r²SCAN gives Pd3CuZn2 (P4/mmm) an absorptive part ε2 of the interband dielectric function averaged from 800 to 2500 nm of 22.
r²SCAN predicts that IrPd2In4 (I4/mmm) has an absorptive part ε2 of the interband dielectric function averaged from 800 to 2500 nm of 14.
r²SCAN predicts that Ta4Ir5Al (Pmmm) has an absorptive part ε2 of the interband dielectric function averaged from 800 to 2500 nm of 28.
r²SCAN predicts that Pd12AuSn3 (P4/mmm) has an absorptive part ε2 of the interband dielectric function averaged from 800 to 2500 nm of 53.
r²SCAN predicts that La2MgGa4Al3 (P-4m2) has an absorptive part ε2 of the interband dielectric function averaged from 800 to 2500 nm of 41.
r²SCAN predicts that MgHfAuZn (F-43m) has an absorptive part ε2 of the interband dielectric function averaged from 800 to 2500 nm of 25.
r²SCAN gives La3Mo2N6 (I4/mmm) an absorptive part ε2 of the interband dielectric function averaged from 800 to 2500 nm of 14.
r²SCAN gives Ti3CrIr2 (P4/mmm) an absorptive part ε2 of the interband dielectric function averaged from 800 to 2500 nm of 40.
r²SCAN predicts that Ag2Au4Zn5 (C2/m) has an absorptive part ε2 of the interband dielectric function averaged from 800 to 2500 nm of 60.
r²SCAN predicts that Zr2IrAu (Amm2) has an absorptive part ε2 of the interband dielectric function averaged from 800 to 2500 nm of 45.
r²SCAN predicts that Ir2NbGa (I4/mmm) has an absorptive part ε2 of the interband dielectric function averaged from 800 to 2500 nm of 28.
r²SCAN predicts that Pd3Pt2Zn (Cmmm) has an absorptive part ε2 of the interband dielectric function averaged from 800 to 2500 nm of 61.
r²SCAN predicts that Pd2Au5In (Pbam) has an absorptive part ε2 of the interband dielectric function averaged from 800 to 2500 nm of 55.
r²SCAN gives Mg2InGe (P21/m) an absorptive part ε2 of the interband dielectric function averaged from 800 to 2500 nm of 33.
r²SCAN gives HfZrBiP (P-3m1) an absorptive part ε2 of the interband dielectric function averaged from 800 to 2500 nm of 35.
r²SCAN gives MgAu12Al6 (R-3) an absorptive part ε2 of the interband dielectric function averaged from 800 to 2500 nm of 63.
r2SCAN+rVV10 predicts that Sr3Pt2Bi4 (C2/m) has an absorptive part ε2 of the interband dielectric function averaged from 800 to 2500 nm of 29.
r²SCAN gives CaLaIrGe2 (C2/m) an absorptive part ε2 of the interband dielectric function averaged from 800 to 2500 nm of 21.
r²SCAN gives RhPt8 (I4/mmm) an absorptive part ε2 of the interband dielectric function averaged from 800 to 2500 nm of 53.
r²SCAN predicts that Mg4AuBi (P4/mmm) has an absorptive part ε2 of the interband dielectric function averaged from 800 to 2500 nm of 17.
r²SCAN gives La3Au4Ge4 (Immm) an absorptive part ε2 of the interband dielectric function averaged from 800 to 2500 nm of 29.
r²SCAN predicts that TiFeCo2 (P4/mmm) has an absorptive part ε2 of the interband dielectric function averaged from 800 to 2500 nm of 25.
r²SCAN predicts that Zr2MoIn (P4/mmm) has an absorptive part ε2 of the interband dielectric function averaged from 800 to 2500 nm of 27.
r²SCAN predicts that SmNiIn (P-62m) has an absorptive part ε2 of the interband dielectric function averaged from 800 to 2500 nm of 29.
r²SCAN predicts that Cu2HfAl (P63/mmc) has an absorptive part ε2 of the interband dielectric function averaged from 800 to 2500 nm of 19.
r²SCAN predicts that WMoBe4 (P-3m1) has an absorptive part ε2 of the interband dielectric function averaged from 800 to 2500 nm of 37.
r²SCAN gives CaIr2Zn2B (P4/mmm) an absorptive part ε2 of the interband dielectric function averaged from 800 to 2500 nm of 14.
r²SCAN gives Li2Cd5O5 (C2/m) an absorptive part ε2 of the interband dielectric function averaged from 800 to 2500 nm of 4.6.
r²SCAN gives CaZn3Si2 (C2/m) an absorptive part ε2 of the interband dielectric function averaged from 800 to 2500 nm of 26.
r²SCAN gives Sc3Zn2Si3 (Cmcm) an absorptive part ε2 of the interband dielectric function averaged from 800 to 2500 nm of 32.
r²SCAN gives HfZnGe (P4/nmm) an absorptive part ε2 of the interband dielectric function averaged from 800 to 2500 nm of 31.
r²SCAN gives Sr2PtAuIn4 (Amm2) an absorptive part ε2 of the interband dielectric function averaged from 800 to 2500 nm of 30.